GGA-PBEsol gives full-Heusler MnFe2Ge an electronic DOS in a window of about ±0.2 eV centered on the Fermi energy of 1.010 states/eV per atom, an avg. Fermi velocity vF of 1.406 10⁵ m/s, a DOS spin polarization near EF of 94.65 % and a largest atomic spin magnetic moment of 2.519 Bohr magnetons.
HSE gives an Y dopant on a vanadium site (Y_V) in tetragonal zircon BiVO4 in I41/amd, No. 141 (1 in 6) a calculated maximum bandgap in the neighbourhood of the Fermi energy of 2.492 eV and a calculated energy gap between occupied and unoccupied states of 0.000 eV.
DFT-LDA predicts that Bi substituting for S (site 2 of 3) in La3CuGeS7 in P63 (1 in 14) (remark: doubtful: it includes the strain energy of another functional's geometry) has a substitution energy E_sub of 4.31 eV.
GGA-PBEsol gives a neutral missing As atom (v_As) (site 2 of 2) in Y4BiAs2Se in P2/m, No. 10 (32-atom cell) an electronic DOS in a window of about ±0.4 eV centered on the Fermi energy of 0.313 states/eV per atom.
DFT-LDA predicts that Bi substituting for Ti (site 1 of 4) in Ti7NbN8 in R-3m (14.3% Bi) has an electronic DOS in a window of about ±0.4 eV centered on the Fermi energy of 0.372 states/eV per atom.
rev-vdW-DF2 gives NaAgC2 in P4/mmm, No. 123 a calculated Eg of 1.18 eV.
MS1 predicts that neutral Pt on the Ge site (Pt_Ge) (4-fold site) in Ca2Cu4PtGe3 in P-4m2, No. 115 (30-atom cell, from the pure elements) (remark: doubtful: it includes the strain energy of another functional's geometry) has an E_form of -0.11 eV.
r2SCAN+SOC gives a neutral Ir vacancy in Sr2Ir2GaSi in P4mm (24-atom cell) an electronic DOS in a window of about ±0.4 eV centered on the Fermi energy of 0.493 states/eV per atom.